Simulation summary

Co$_7$Mn (space group P4/mmm) was studied in SevenNet-l3i5 (machine-learned potential), where its heat of formation equals 0.02 eV per atom.

Within PBEsol, Mg2Zn2SeTe3 (space group P-4m2) is found to have a bulk modulus of 45 GPa.

Within r²SCAN, Sr$_4$O$_2$TeSe (space group Amm2) is found to have a heat of formation of -2.49 eV per atom.

Within B3LYP, BiInCs$_2$Br$_6$ (space group Fm$\bar{3}$m) (+2% biaxial strain in the (001) plane, other dimensions held) is found to have a calculated band-gap energy of 2.08 eV.

Ru$_5$Mo$_2$ (space group R$\bar{3}$m) was studied in rev-vdW-DF2, where its density of electronic states g(E) within roughly 0.2 eV on either side of the Fermi level equals 1.161 states/eV per atom.

Within HISS, GaCaAsO (space group P6$_3$mc) is found to have a calculated band-gap energy of 2.83 eV.

Sn$_2$Ag$_3$Cu$_3$Sb$_2$ (space group Pm) was studied in r2SCAN+SOC, where its calculated band-gap energy equals 0.00 eV.

A15 triniobium aluminide (space group Pm$\bar{3}$n) (at 1.5 GPa) was studied in WC, where its volume per atom equals 17.0 A^3/atom.